Simulation summary

PBE0@PBE predicts that a thin (0001)-oriented layer of Al$_2$O$_3$ (~9 Å thick, outermost Al replaced by Ga) has a theoretical band-gap energy of 6.51 eV.
r²SCAN gives Li2PdO2 in Immm a theoretical band-gap energy of 1.61 eV.